r²SCAN run on hexagonal YIrBi (P-62m, hexagonal) finished: a-axis length = 7.612 Å, cell parameter along the c axis = 4.017 Å, density ρ = 12.11 g/cm3, mean distance to the closest neighbouring atom = 2.896 Å, minimum atomic pair distance r_min = 2.824 Å
r²SCAN run on Ta8Nb3 (C2/m) finished: a-axis length = 15.50 Å, lattice constant b = 4.664 Å, cell parameter along the c axis = 5.490 Å, density ρ = 14.45 g/cm3, mean distance to the closest neighbouring atom = 2.838 Å, angle between the a and c axes of the conventional cell = 90.13 deg
HSE06 run on bridgmanite (magnesium metasilicate), molybdenum-for-magnesium substitution (Mo_{Mg}), site fraction 1/8 finished: a-axis length = 4.968 Å, lattice constant b = 6.984 Å, cell parameter along the c axis = 4.847 Å, mean distance between the dopant and its 8 nearest neighbours = 2.250 Å, relative change in volume per atom = 4.027 %
r2SCAN+D3(BJ) run on Hf3Sn2S3Se7 (P3m1), Cl substituting for S (site 2 of 3), 1 in 9 finished: a-axis length = 3.740 Å, cell parameter along the c axis = 30.74 Å, mean distance between the dopant and its 3 nearest neighbours = 2.725 Å, relative change in volume per atom = 0.005 %
HSE06 run on gamma-yttrium pyrosilicate, sulfur-for-oxygen substitution (S_{O}) (site 3 of 4), 2.38% S doping finished: a-axis length = 4.717 Å, lattice constant b = 10.88 Å, cell parameter along the c axis = 5.635 Å, ⟨d_NN⟩ at the dopant site = 2.090 Å, relative change in volume per atom = 1.354 %
r²SCAN run on omega-phase titanium, substitutional lead impurity (Pb_{Ti}) (14-fold site), site fraction 1/36 finished: a-axis length = 4.588 Å, cell parameter along the c axis = 2.821 Å, mean distance between the dopant and its 14 nearest neighbours = 3.019 Å, relative change in volume per atom = 0.753 %
r²SCAN run on orthorhombic CaGa2Sn (Pnma, orthorhombic) finished: a-axis length = 7.256 Å, lattice constant b = 4.610 Å, cell parameter along the c axis = 11.30 Å
r²SCAN run on hexagonal Ti5P3 (P63/mcm, hexagonal), tantalum-for-titanium substitution (Ta_{Ti}) (5-fold site), site fraction 1/20 finished: a-axis length = 7.270 Å, cell parameter along the c axis = 5.052 Å, mean distance between the dopant and its 5 nearest neighbours = 2.589 Å, relative change in volume per atom = 0.091 %
r²SCAN run on orthorhombic Ba2Mg3In4Al (C222, orthorhombic) finished: a-axis length = 6.791 Å, lattice constant b = 6.828 Å, cell parameter along the c axis = 12.40 Å
r²SCAN run on tetragonal Ti23PdIr8 (I-4m2, tetragonal) finished: a-axis length = 9.942 Å, cell parameter along the c axis = 10.05 Å
r²SCAN run on monoclinic MgGaAs (C2, monoclinic) finished: a-axis length = 7.862 Å, lattice constant b = 4.545 Å, cell parameter along the c axis = 7.937 Å, density ρ = 4.173 g/cm3, mean distance to the closest neighbouring atom = 2.559 Å, angle between the a and c axes of the conventional cell = 108.5 deg
r²SCAN run on tetragonal silver thiogallate, platinum-for-gallium substitution (Pt_{Ga}), site fraction 1/8 finished: a-axis length = 5.722 Å, cell parameter along the c axis = 10.51 Å, mean distance between the dopant and its 4 nearest neighbours = 2.335 Å, relative change in volume per atom = 0.066 %